* NaGe₅ (space group P4̄2₁m, tetragonal), uniaxial strain ε = +1% along [110]: r²SCAN mean lateral strain ε_lat -0.121 %
* Ru5Ir (space group P-6m2), +2.4% uniaxial strain along [1-100]: PBEsol mean lateral strain ε_lat -0.527 %
* In₃Ga₂P₄As (space group R3m, rhombohedral), uniaxial strain ε = +0.75% along [0001]: PBE mean lateral strain ε_lat -0.150 %
* Ga2SeS (space group P3m1), +2% uniaxial strain along [1-100]: PBE+D3(BJ) mean lateral strain ε_lat -0.461 %
* KH3F4 (space group R-3c), +1.5% uniaxial strain along [1-100]: PBE mean lateral strain ε_lat -0.808 %
* Cu₂InAlO₄ (space group C2/m, monoclinic), uniaxial strain ε = +0.5% along [100]: PBEsol (remark: doubtful) mean lateral strain ε_lat -0.166 %
* beta-Ta (space group P42/mnm), -1% uniaxial strain along [001]: PBEsol mean lateral strain ε_lat 0.358 %
* Sn₂PbSi (space group R3m, rhombohedral), uniaxial strain ε = -1% along [0001]: r²SCAN mean lateral strain ε_lat 0.206 %
* LaMn2Si2 (space group I4/mmm), +4.5% uniaxial strain along [110]: PBE mean lateral strain ε_lat -1.099 %
* rhombohedral KNbO₃, uniaxial strain ε = -2% along [112̄0]: PBEsol mean lateral strain ε_lat 0.719 %
* SrScCu10 (space group P6/mmm), -1.5% uniaxial strain along [0001]: PBE mean lateral strain ε_lat 0.487 %
* NbMoS4 (space group R3m), +0.8% uniaxial strain along [1-100]: PBE+D3(BJ) mean lateral strain ε_lat -0.170 %
* KLiBi₂O₆ (space group R32, rhombohedral), uniaxial strain ε = -1% along [11̄00]: PBEsol mean lateral strain ε_lat 0.266 %
* Al2PAs (space group R3m), -1.5% uniaxial strain along [1-100]: PBEsol mean lateral strain ε_lat 0.399 %
* Sb₂MnFeO₆ (space group R3, rhombohedral), uniaxial strain ε = +1% along [0001]: PBEsol mean lateral strain ε_lat -0.068 %
* rhombohedral WS₂, uniaxial strain ε = +1.6% along [112̄0]: PBE+D3(BJ) mean lateral strain ε_lat -0.332 %
* Co₂OTe (space group P3m1, trigonal), uniaxial strain ε = +3.6% along [112̄0]: PBEsol mean lateral strain ε_lat -1.546 %
* Zr2GeSiO8 (space group P3), +0.75% uniaxial strain along [11-20]: PBEsol mean lateral strain ε_lat -0.222 %
* ScCu₂PS₂ (space group I4/mmm, tetragonal), uniaxial strain ε = -3% along [100]: PBEsol (remark: doubtful) mean lateral strain ε_lat 0.961 %
* Ba₂TiSnO₆ (space group P4/mmm, tetragonal), uniaxial strain ε = +2% along [001]: r²SCAN mean lateral strain ε_lat -0.481 %
* ScGa₂AlO₆ (space group R3, rhombohedral), uniaxial strain ε = +1.2% along [0001]: PBEsol mean lateral strain ε_lat -0.263 %
* TaNb₂Ru₉ (space group P4/mmm, tetragonal), uniaxial strain ε = -1.6% along [110]: PBE mean lateral strain ε_lat 0.453 %
* WMoN (space group I41md), -1% uniaxial strain along [110]: PBEsol mean lateral strain ε_lat 0.339 %
* 14H-SiC, uniaxial strain ε = -0.8% along [112̄0]: PBEsol mean lateral strain ε_lat 0.120 %